First-principles data

[PET-OMAD-S+D3(BJ) (machine-learned potential)] CsKTeCl6 in No. 216 (remark: doubtful: the cell and its end members may not have kept one structure): excess enthalpy over a mechanical mixture of Fm-3m Cs2TeCl6 and Fm-3m K2TeCl6 = 3.317 meV/atom